r2SCAN+rVV10//rev-vdW-DF2 predicts that Ir(100) with adsorbed H2O (remark: the same calculation in rev-vdW-DF2 missed its lab check on binding energies) has an adsorption free energy in the harmonic approximation at 200 °C and 10 Pa of 0.33 eV, an adsorption free energy in the harmonic approximation at 300 °C and 10 Pa of 0.54 eV and an adsorption free energy in the harmonic approximation at 400 °C and 10 Pa of 0.74 eV.
optB88-vdW//rev-vdW-DF2 gives Pt(111) with adsorbed PtI2 (remark: the same calculation in rev-vdW-DF2 missed its lab check on binding energies) an adsorption free energy in the harmonic approximation at 200 °C and 10 Pa of -2.96 eV, an adsorption free energy in the harmonic approximation at 300 °C and 10 Pa of -2.69 eV and an adsorption free energy in the harmonic approximation at 400 °C and 10 Pa of -2.41 eV.